compound	space group	case	functional	least vertical distance from the electrons' band to the next, near its edge, in HSE06 without spin-orbit coupling, up to 5 eV [eV]
Ba2Ta2O7	Cmcm	carriers: electrons	HSE	0.03